Compound & Space group & Case & Method & Density of states within about 0.2 eV of the Fermi energy [states/eV per atom] \\
\hline
Cu1 Mo5 Nb6 & #71 & (001) surface plane, 13.5 Å thick & GGA-PBEsol & 0.867 \\
RhSn4 & I41/acd & (001) surface, 5.8 Å film & HISS & 0.434 \\